r²SCAN run on magnesium ruthenium lead oxide MgRuPb2O6 (C2/m), antimony on the lead site, 1-in-6 replacement finished: D(E) averaged from about 0.4 eV below to about 0.4 eV above E_F = 0.197 states/eV per atom, spin polarisation near the Fermi level = 78.85 %, M_tot per cell = 7 μ_B, largest local spin magnetic moment μ_spin = 1.489 μ_B